rhombohedral C2CrTi in No. 166; DFT-PBEsol; minimum optical phonon frequency ω_min at the Γ point (imaginary modes negative): 181.1 1/cm
trigonal Al4Li5 in No. 164; SevenNet-0 (machine-learned potential); minimum optical phonon frequency ω_min at the Γ point (imaginary modes negative): 100.1 1/cm
monoclinic Li4Mg in No. 12; MEAM (force field); minimum optical phonon frequency ω_min at the Γ point (imaginary modes negative): 181.6 1/cm
rhombohedral Au2InSb2Sn in No. 160; MACE-MPA-0 (machine-learned potential) (remark: doubtful: it relaxed to a cell whose proportions differ from the given one's by over 8%); minimum optical phonon frequency ω_min at the Γ point (imaginary modes negative): 29.81 1/cm